| crystal | method | remark | reaction energy (each species adsorbed separately) [eV] |
|---|---|---|---|
| step from cyclo[C(C(C)(CH₃))CHCHC(CH₂)CHCH]* and O* (initial state) to cyclo[C(C(C)(CH₂))CHCHC(CH₂)CHCH]* and OH* (final state) on the Ru(0001) facet | rev-vdW-DF2 | not checked against measurements | 0.77 |
| elementary step MoI₂* + * → MoI* + I* on Mo(111) | rev-vdW-DF2 | this method puts whole depositions too far uphill | -0.02 |